DFT results

the gas-phase ion-pair formation e⁻ + SiCl2(OMe2) → SiCl(OMe2)⁺ + Cl⁻ + e⁻ by PBE0-D3(BJ)//ωB97X-D3(BJ) (remark: not checked against measurements) -> thermochemical threshold energy at 0 K 6.80 eV
amorphous oxide of In and Zn in the atomic ratio 1:3, In atom (bonded to 5 O; to 6 O without the defect; 2.43 Å from the defect) at an O vacancy holding one H (charge +1; as H on metal; the missing O was bonded to 2 In and 2 Zn; nearest metals Zn at 1.8 Å, In at 2.2 Å, In at 2.4 Å, Zn at 2.6 Å and Zn at 3.0 Å) by LAK on r2SCAN geometries (remark: such values missed their lab check, which had only other elements; a learned potential made the glass) -> quadrupole coupling C_Q of ¹¹⁵In -118 MHz
gas-phase dissociation SeMe(vinyl)⁻ (in loosely held pieces) → SeMe⁻ + C2H3 by ωB97M-V//ωB97X-D3(BJ) (remark: not checked against measurements; the ion is at best metastable) -> dissociation energy at 0 K 0.98 eV
a 5-atom Pd cluster on W(110), unreacted with the surface by DFT (PBEsol) (remark: the same calculation in r2SCAN+rVV10 missed its lab check) -> energy of the heaped or upright form less the flat-lying form 1.86 eV
non-crystalline InGaZnO4, O atom (bonded to 2 In and 1 Ga; 3.35 Å from the defect) at an O vacancy (charge +2; the missing O was bonded to 2 In and 1 Zn; nearest metals In at 1.9 Å, In at 2.3 Å, Zn at 2.4 Å, Ga at 3.4 Å and Ga at 3.5 Å) by HSE06 on r2SCAN geometries (remark: such values missed their lab check; a learned potential made the glass; includes a lasting rearrangement of the glass) -> quadrupole coupling C_Q of ¹⁷O 4.42 MHz
MoP [P-6m2], free-standing 1.11 nm thick (0001) film, 7 atomic layers, both faces P-terminated, 300 K, current along [11-20], by projection on atomic spheres by r2SCAN meta-GGA (remark: very sensitive to the Fermi level) -> share of the ballistic conductance (layer 1 from the top, P) 8.9 %, share of the ballistic conductance (layer 2 from the top, Mo) 28.2 %, share of the ballistic conductance (layer 3 from the top, P) 2.5 %, share of the ballistic conductance (layer 4 from the top, Mo) 20.7 %
4H-SiC [#186], complex of a boron-for-silicon substitution and a chlorine-for-carbon substitution (B_{Si}–Cl_{C}), 4H polytype, charge 0, C1 symmetry, atom: the defect's B, with 3 C as neighbours by HSE06 at r2SCAN's lattice -> single-atom (Einstein) wavenumber (stiffest axis, with all other atoms held) 765 cm-1
wurtzite AlN with Sc on 16.7% of the cation sites, (0001) film at +1% biaxial strain, one quasi-random Al40Sc8N48 cell by r2SCAN+rVV10 (remark: not checked against measurements) -> static permittivity perpendicular to c (at fixed strain) 8.76, static permittivity along c (at fixed strain) 11.40
gas-phase dissociative electron attachment e⁻ + AlH2(NHMe) → AlH(NHMe)⁻ + H by r2SCAN-D4//ωB97X-D3(BJ) (remark: not checked against measurements) -> thermochemical threshold energy at 0 K 2.60 eV
ZrO2, tetragonal, S.G. P42/nmc, 12.5% of cation sites occupied by Ce, epitaxially strained to the (001) plane of the polar phase at 0% biaxial strain, in its own lowest-energy orientation, single Zr28Ce4O64 SQS by r2SCAN+rVV10 -> effective coordination number of Ce 7.4, mean bond length of Ce 2.296 Å, effective coordination number of Zr 6.4, mean bond length of Zr 2.154 Å, effective coordination number of O 3.2, mean bond length of O 2.169 Å
gas-phase ion-pair formation e⁻ + W(NtBu)(NMe2) → W(NMe2)⁻ + NtBu⁺ (rearranged) + e⁻ by ωB97M-V//ωB97X-D3(BJ) (remark: not checked against measurements; a ground state's spin is unsure) -> thermochemical threshold energy at 0 K 10.70 eV
splitting of CH3NCH* into CH3N* + CH* on the mixed aluminum/rhodium-terminated RhAl(110) surface by optB88-vdW//rev-vdW-DF2 (remark: not checked against measurements) -> reaction energy (each species adsorbed separately) 0.37 eV
gas-phase dissociative ionization e⁻ + ZnH(SMe) → ZnH + SMe⁺ + 2 e⁻ by ωB97M-V//ωB97X-D3(BJ) (remark: not checked against measurements) -> thermochemical threshold energy at 0 K 12.55 eV
gaseous SnMe2(OH)2, name: dihydroxodimethyltin by ωB97M-V//ωB97X-D3(BJ) -> Sn 5p share of the extra electron's orbital in the relaxed anion 39 %, O 2p share of the extra electron's orbital in the relaxed anion 24 %, Sn 5s share of the extra electron's orbital in the relaxed anion 21 %, H 1s share of the extra electron's orbital in the relaxed anion 5 %, share of the extra electron's orbital in the relaxed anion that lies outside the free atoms' occupied shells 7 %, root-mean-square radius of the extra electron's orbital in the relaxed anion 2.2 Å
CH3CCHCCH3 adsorbed on the (100) facet of RuAl with Al as the terminating layer by r2SCAN+rVV10//rev-vdW-DF2 (remark: the same calculation in rev-vdW-DF2 missed its lab check) -> formation energy (against CH4(g) and H2(g)) 5.36 eV
gas-phase dissociation InMe2(OiPr)⁻ → InMe2⁻ + OiPr by ωB97M-V//ωB97X-D3(BJ) (remark: not checked against measurements) -> dissociation energy at 0 K 2.75 eV
isolated neutral V–Cr atom pair, lowest-energy electronic solution found, interaction potential in units of the bare nucleus–nucleus Coulomb energy by scalar-relativistic r2SCAN (remark: not checked against measurements) -> screening function (0.2 Å apart) 0.260, screening function (0.25 Å apart) 0.201, screening function (0.3 Å apart) 0.154, screening function (0.35 Å apart) 0.120, screening function (0.4 Å apart) 0.0961, screening function (0.45 Å apart) 0.0786
MgCp2 adsorbed on bare Mo(110), molecularly adsorbed at 0.89 per nm² by r2SCAN+rVV10 (remark: partly dissociated, with a bond stretched by over 18%) -> shortest bond from adsorbate Mg to surface Mo 2.80 Å, shortest bond from adsorbate C to surface Mo 2.31 Å, shortest bond from adsorbate H to surface Mo 2.02 Å, largest change in Mg-C bond length on adsorption 1.334 Å, largest change in C-C bond length on adsorption 0.064 Å, largest change in C-H bond length on adsorption 0.060 Å
Ta(NtBu)(NEt2)3 adsorbed on bare Si(100), with buckled dimers (p(2×2)), coverage 0.42 per nm², reacted: split into TaC12H29N3 (on Si) and C4H10N (on Si), 1 Ta-N bond opened by r2SCAN+rVV10 (remark: this method missed its lab check; other products may be lower) -> reactive adsorption energy from the gas (negative if exothermic) -3.86 eV
H2Se/α-Al2O3(0001) adsorption system, fluorinated surface with 15.3 bridging fluorine atoms/nm², molecularly adsorbed at 0.73 per nm² by r2SCAN+rVV10 (remark: not checked against measurements) -> adsorption energy (negative if bound) -0.15 eV
Cu2Al3 [#164], single Cu self-diffusion hop by the vacancy mechanism, migration path of 4.14 Å, initial-to-final site vector (0.33, 0.67, -0.68) in crystal coordinates by DFT (PBEsol) (remark: not checked against measurements; the jump passes through an intermediate minimum) -> energy barrier 1.55 eV
Ru(CH2CHCHCH2)(CO)3(g) + 11 O3(g) → Ru(s) + 7 CO2(g) + 3 H2(g) + 11 O2(g) by RPBE//rev-vdW-DF2 (remark: this method missed its lab check, putting depositions too far uphill) -> electronic reaction energy -38.90 eV, reaction free energy with each gas at 1 bar (200 °C) -44.78 eV, reaction free energy with each gas at 1 bar (300 °C) -45.95 eV, reaction free energy with each gas at 1 bar (400 °C) -47.09 eV
AlF on Al/Co-terminated CoAl(110) by optB88-vdW//rev-vdW-DF2 (remark: the same calculation in rev-vdW-DF2 missed its lab check on binding energies) -> harmonic free energy of adsorption at 10 Pa (200 °C) -1.58 eV, harmonic free energy of adsorption at 10 Pa (300 °C) -1.35 eV, harmonic free energy of adsorption at 10 Pa (400 °C) -1.12 eV
gas-phase reaction Si(CH3)2(N(CH3)2)2 + Si(CH3)(OSiH3)3 → Si(CH3)3(N(CH3)2) + Si(OSiH3)3(N(CH3)2), second reactant: a molecular model of a methyl; surface modeled: a low-k organosilicate by PW6B95-D3(BJ)//ωB97X-D3(BJ) (remark: not checked against measurements) -> activation enthalpy at 298 K (from separated reactants, singlet path) 214.8 kJ/mol
amorphous In-Ga-Zn oxide (In:Ga:Zn = 1:3:6), O atom (bonded to 1 Ga and 3 Zn at 1.90 to 2.02 Å), defect-free, quenched sample 4 by LAK on r2SCAN geometries (remark: such values missed their lab check; a learned potential made the glass) -> quadrupole coupling C_Q of ¹⁷O -2.38 MHz
bare cubic TaN(100), distorted, surface Ta atom (bonded to 5 N, and to F of the adsorbate; 0.5 Å below the adsorbate-free surface's top heavy atom; one of 4 alike) beside reacted SF6 (split into F2S (on Ta) and 4 × F (on Ta)), coverage 0.65 per nm² by PBEsol ΔSCF on r2SCAN+rVV10 geometries (remark: its lab check passed, but had no case like this; the thin slab distorts; the surface is metastable, as it has a lower form; the slab is probably too thin, so it may be 0.4 eV off; other products may be lower) -> core-level Ta 4f7/2 binding-energy shift (relative to the substrate's own line) 0.21 eV
isolated neutral Sr–Sn atom pair, zero of energy at infinitely separated atoms, lowest electronic state obtained by scalar-relativistic PBE0 (remark: not checked against measurements) -> interaction energy (1.3 Å apart) 72.65 eV, interaction energy (1.4 Å apart) 50.36 eV, interaction energy (1.5 Å apart) 34.98 eV, interaction energy (1.6 Å apart) 24.33 eV, interaction energy (1.8 Å apart) 11.83 eV, interaction energy (2 Å apart) 5.773 eV
a-HfO2 with an OH site density of 6.7 sites/nm², reaction [C2H3O2]* + HfCp2Cl2 → Cl* + [C2H3O2]Hf(C5H5)2Cl* (HfCp2Cl2 = dichlorobis(cyclopentadienyl)hafnium) at a full inhibitor layer of acetic acid (bound by AcOH + OH* → C2H3O2* + H2O; 6.7 per nm²), less one molecule per cell,, cell footprint 1.19 nm² by r2SCAN+rVV10 (remark: an unconfirmed saddle; one patch of a glass that a learned potential made) -> reacting Hf-O distance at the transition state 2.11 Å, reacting Cl-Hf distance at the transition state (shorter of two) 2.77 Å, reacting Cl-Hf distance at the transition state (longer of two) 3.06 Å
aqueous [Ti(C4H6NO4)(OH)3(H2O)], distorted octahedral, singlet, ligand bound by 1 amine N and 1 carboxyl O, protonated at carboxyl O; ligand, in any protonation state: L-aspartate by ωB97M-V/SMD//B3LYP-D4 with no outer waters -> Wiberg bond order from Ti to the ligand's carboxyl O 0.48, Wiberg bond order from Ti to the ligand's amine N 0.33, lowest Wiberg bond order from Ti to hydroxide 0.93, highest Wiberg bond order from Ti to hydroxide 0.97, Wiberg bond order from Ti to water 0.23
HfZrO4 [#7], silicon-for-hafnium substitution (Si_{Hf}), atomically ordered alloy, global-minimum geometry for each charge state q by DD-r2SCAN (remark: the supercell may bias an open shell's anisotropy; not checked against measurements) -> slope of the formation energy with tensile biaxial strain in the (001) plane (charge +1, Fermi level at the valence band top) -96 meV/%, slope of the formation energy with tensile strain under uniaxial stress along [100] (charge +1, Fermi level at the valence band top) -60 meV/%
cubic InP [#216], gold-for-indium substitution (Au_{In}), net spin moment: 3 μB for charge +1, 2 μB for charge 0 by HISS (remark: the spin is unsure; such values missed their lab check) -> relaxation energy (charge +1, from the geometry of charge 0) 0.17 eV, Huang Rhys factor (charge +1, from the geometry of charge 0) 13, effective phonon energy (charge +1, along the +1/0 configuration coordinate) 11 meV, relaxation energy (charge 0, from the geometry of charge +1) 0.18 eV, Huang Rhys factor (charge 0, from the geometry of charge +1) 13, effective phonon energy (charge 0, along the +1/0 configuration coordinate) 12 meV
α-cristobalite SiO2(101) surface with a coverage of 4.9 F/nm², etch step (*O)3SiF + HF(g) + HF(g) → (*O)2SiF2 + *OH + HF(g) (HF breaking the Si-O back bond, with a second HF as the proton's relay), computational cell spanning 1.63 nm² in the surface plane by transition-state theory on r2SCAN+rVV10 (remark: this method missed its lab check on barriers) -> log10 of the rate constant of crossing the barrier in s⁻¹ (from the adsorbed state, 25 °C) -3.2, log10 of the rate constant of crossing the barrier in s⁻¹ (from the adsorbed state, 250 °C) 2.8, log10 of the rate constant of crossing the barrier in s⁻¹ (from the adsorbed state, 600 °C) 5.9